DFT results

Nb4InC2P (P-6m2), (11-20) surface, 4.8 Å film by SevenNet-0 (machine-learned potential) => E_surf 1.88 J m⁻²
Ti2Rh3Cu intermetallic, (10-10)-oriented slab, t_film ≈ 7 Å, surface ∥ parent {211}_cubic, outermost Cu → Ag by r2SCAN => D(E) averaged from about 0.2 eV below to about 0.2 eV above EF 0.758 states/eV per atom
Pd3Ni intermetallic (P4/mmm, #123) by PBEsol => D(E) averaged from about 0.4 eV below to about 0.4 eV above EF 1.455 states/eV per atom, electron spin polarization in an energy window around EF -37.56 %, largest local spin magnetic moment μ_spin 0.915 μ_B
KYIn2Cl6 (R3) by r2SCAN => theoretical width of the largest electronic gap close to EF 4.090 eV, theoretical gap between the highest occupied and lowest unoccupied levels 4.090 eV
chromium gallium selenide (CrGaSe3) (P21/m, #11) by HSE06 => reciprocal of the direction-averaged inverse hole effective mass 0.487 m_e, largest local spin magnetic moment μ_spin 3.144 μ_B
β-copper(II) orthovanadate, point defect Li_Cu (site 2 of 2), substitution level 1/6 by r2SCAN (remark: not the ground state) => net spin magnetisation per cell 4 μ_B, largest local spin magnetic moment μ_spin 0.649 μ_B
nickel copper antimonide (NiCuSb2) (P-3m1, #164), (11-20) slab, 8.1 Å slab by r2SCAN => vacuum work function 4.60 eV
YNi2Al2 (I4/mmm), (100) surface, 6.0 Å film by LDA (remark: doubtful) => D(E) averaged from about 0.2 eV below to about 0.2 eV above EF 0.776 states/eV per atom
copper tungsten oxide (Cu2WO4) (P-1, #2), point defect Be_Cu (site 1 of 5), substitution level 1/8 by PBEsol (remark: doubtful: the result may have an error that comes from the set-up or the analysis) => largest local spin magnetic moment μ_spin 0.224 μ_B
zirconium molybdenum germanide (Zr2MoGe6) (C222, #21), (001) slab, 13.7 Å slab by PBEsol (remark: doubtful) => D(E) averaged from about 0.2 eV below to about 0.2 eV above EF 0.466 states/eV per atom
YTlSeTe (P-6m2, #187), neutral point defect Se_i, calculated in a cell of 32 atoms by WC => theoretical width of the largest electronic gap close to EF 0.845 eV, theoretical gap between the highest occupied and lowest unoccupied levels 0.845 eV
Ta4Cr3 intermetallic (Cmmm, #65) by PBEsol => D(E) averaged from about 0.4 eV below to about 0.4 eV above EF 0.848 states/eV per atom
cesium gold phosphide (CsAu2P) (Cmcm, #63) by PBEsol => average volume per atom 30.9 Å^3/atom
HfZrCN (P3m1, #156) by r2SCAN+SOC => theoretical Eg 0.00 eV
BiAlO3 (Pnma), (100) surface, 10.8 Å film by BEEF-vdW => theoretical Eg 2.51 eV
TaMoS3Te (P2/m, #10), 2D form, 1 monolayer by LDA (remark: doubtful) => vacuum work function 5.10 eV
HfTa2Nb2 intermetallic, (0001)-oriented slab, thickness t ≈ 10 Å (ordered-cell indices), Mo substitution at the outermost Ta sites by PBEsol => vacuum work function 4.34 eV
lead tin selenide (Pb4SnSe5) (C2/m, #12) by MACE-MPA-0 (machine-learned potential) => formation enthalpy -0.55 eV atom⁻¹
Ta5Ru6Pt intermetallic (C2/m, #12), neutral point defect V_Ru (next to 1 Pt, 5 Ru and 7 Ta), supercell size: 24 atoms, reference: pure elements by HSE06 (remark: doubtful: it includes the strain energy of another functional's geometry) => defect formation enthalpy ΔHf 2.53 eV
copper iodide (Cu2I3) (Cc, #9), (010) slab, 18.4 Å slab by r2SCAN => D(E) averaged from about 0.2 eV below to about 0.2 eV above EF 0.958 states/eV per atom
titanium vanadium oxide (TiVO4) (Pca21, #29) by WC => largest local spin magnetic moment μ_spin 0.929 μ_B
cesium cobalt fluoride (CsCoF3) (P63/mmc, #194), (11-20) slab, 12.5 Å slab by r2SCAN (remark: doubtful: the cell isn't fully relaxed) => E_surf 0.19 J m⁻²
HgTeCl (P-1), sheet, 4 layers by r2SCAN+D3(BJ) => CBM depth below vacuum 4.50 eV
hafnium copper germanide (HfCuGe2) (P4/nmm, #129) by r2SCAN+SOC (remark: doubtful: it includes the strain energy of another functional's geometry) => formation enthalpy -0.41 eV atom⁻¹
Ga2BN2As (Imm2, #44) by HSE06 => lattice parameter a 3.262 Å, b 9.359 Å, c lattice constant 4.761 Å, D_calc 5.785 g/cm³, mean nearest-neighbour distance 1.803 Å, average distance from As to its 2 nearest neighbors 2.064 Å
CdSnGePAs (P1), Te substituting for As, 1 in 7 by r2SCAN => D(E) averaged from about 0.4 eV below to about 0.4 eV above EF 0.134 states/eV per atom
KMgH9C2O10 (P-1), neutral H vacancy (site 1 of 5), 46-atom cell by r2SCAN+D3(BJ)-ATM => theoretical width of the largest electronic gap close to EF 4.692 eV, theoretical gap between the highest occupied and lowest unoccupied levels 0.990 eV
K2LiBO3 (P1, #1), point defect N_O (site 3 of 3), substitution level 1/18 by AK13 => theoretical gap between the highest occupied and lowest unoccupied levels 2.791 eV
cesium strontium cadmium chloride (Cs2SrCdCl6) (Fm-3m, #225), neutral point defect Sr_i, supercell size: 30 atoms, reference: pure elements by vdW-DF2 (remark: doubtful: it includes the strain energy of another functional's geometry) => defect formation enthalpy ΔHf 2.22 eV
CoSeBr (Pmmn, #59), 2D form, 1 monolayer by rVV10 (remark: doubtful) => electron spin polarization in an energy window around EF 2.23 %
Ti5Ni7 intermetallic (P-3m1, #164) by MEAM (force field) => average volume per atom 13.0 Å^3/atom
Cu2HgSiS4 (I-42m, #121) by PBEsol => lattice parameter a 5.413 Å, c lattice constant 10.24 Å, D_calc 5.356 g/cm³, mean nearest-neighbour distance 2.233 Å, smallest interatomic separation 2.155 Å [measured: Cu2HgSiS4 (orthorhombic, Pmn21): density 5.2271 g/cm³ (X-ray density)]